Task: estimate the transition-state theory on r2SCAN+rVV10 result for the reaction [C2H3O2]* + HfCp2Me2 → Me* + [C2H3O2]Hf(C5H5)2Me (HfCp2Me2 = bis(cyclopentadienyl)dimethylhafnium) at a full inhibitor layer of acetic acid (bound by AcOH + OH* → C2H3O2* + H2O; 3.4 per nm²) on a-SiO2 (4.1 OH/nm²) (at a gas pressure of 10 Pa, in a 1.45 nm² simulation cell) (remark: not checked against measurements; a higher saddle may lie on the way; an unconfirmed saddle; one patch of a glass that a learned potential made; the separated products may be too high; the slab has a lower form; with estimated vibrations).
Answer: lg(r_net / s⁻¹) per site, competing pathways excluded, T = 150 °C -6.7, lg(r_net / s⁻¹) per site, competing pathways excluded, T = 250 °C -5.8 and lg(r_net / s⁻¹) per site, competing pathways excluded, T = 350 °C -5.2